Computed values

Ni solutes at the symmetric Σ3 (111)[1-10] tilt boundary in bcc Mo, substituting for Mo, 5.82 solute atoms per nm² | PBEsol + Landauer transport (remark: the same calculation in r2SCAN missed its lab check on pure metals' clean boundaries) | solute contribution to the specific grain boundary resistance: -0.146 fΩ m² | ASR (area-specific resistance): 0.624 fΩ m² | mean electron reflection probability: 43.8 % | Landauer G/A: 0.7024 ×10¹⁵ S/m²
W solute at the Σ9 (221)[1-10] STGB in fcc Cu, substituting for Cu, 2.61 solute atoms per nm² | r²SCAN + Landauer transport (remark: this method missed its lab check on pure metals' clean boundaries; may not be converged) | solute contribution to the specific grain boundary resistance: 1.04 fΩ m² | ASR (area-specific resistance): 1.29 fΩ m² | mean electron reflection probability: 59.5 % | Landauer G/A: 0.4620 ×10¹⁵ S/m²
interstitial O at the asymmetric 53° (12 -10 -2 3)/(-4 -6 10 13) grain boundary in hcp Ru, site ranked 3 of 161 from the most stable by a learned potential, 0.77 solute atoms per nm² | r²SCAN + Landauer transport (remark: this method missed its lab check on pure metals' clean boundaries) | solute contribution to the specific grain boundary resistance: 0.008 fΩ m² | ASR (area-specific resistance): 0.794 fΩ m² | mean electron reflection probability for incidence from the (12 -10 -2 3) grain: 52.2 % | mean electron reflection probability for incidence from the (-4 -6 10 13) grain: 59.3 % | Landauer G/A: 0.7017 ×10¹⁵ S/m²